Crystal, Space group, Method, Result
MoKO2N, Cm, DFT-r2SCAN, volume 15 Å³/atom
BaLiBS3, P2_1/c, "an independent-particle absorption spectrum (r2SCAN+rVV10, shifted to HSE06's gap)", birefringence at 589 nm 0.251; refractive index at 589 nm 2.23; calculated height of the onset of absorption above the band gap 0.78 eV
GaAgTeSe, I2_12_12_1, r2SCAN+rVV10, volume 27 Å³/atom
Cu3RbS2, C2/m, the Wannier-Mott model (on r2SCAN's masses and permittivity), radius of the exciton by the Wannier-Mott model 20.1 Å; binding energy of the exciton by the Wannier-Mott model 0.053 eV
CdGe5Te6, P3m1, r2SCAN+rVV10, density 6.08 g/cm³; energy above competing phases 57 meV/atom; cohesive energy 3.14 eV/atom
Al4Ni3Li, P4/mmm, DFT-r2SCAN, density 4.88 g/cm³; energy above competing phases 45 meV/atom; cohesive energy 4.27 eV/atom; states at Fermi level 0.32 per eV per atom
SbSeBr (antimony selenobromide), Pnma, DFT-r2SCAN, "hole mass in the heaviest direction 1.33 mₑ; holes' distance to the next band at their edge 0.47 eV; electrons' least distance to the next band, among the states near their edge 0.00 eV; holes' least distance to the next band, among the states near their edge 0.36 eV; mean mass of the heavier carrier in r2SCAN 0.88 mₑ"
In2BaPo4, I422, r2SCAN+rVV10, formation energy -0.7 eV/atom